First-principles data

With PET-OMat-S (machine-learned potential), we obtain for KLi2Sb [Pmmn, no. 59] a G_VRH of 10.49 GPa, an aggregate Young's modulus Y (VRH) of 26.06 GPa, a Poisson's ratio (Hill) of 0.242, a longitudinal wave velocity of the polycrystalline aggregate of 3.449 km s⁻¹, a polycrystalline shear wave velocity of 2.012 km s⁻¹ and a Debye temperature (elastic) of 218.8 K.